{"formula": "VCoSi–GaSb (110) interface", "xc": "DFT-r2SCAN", "interfacial energy σ [J/m2]": 1.55}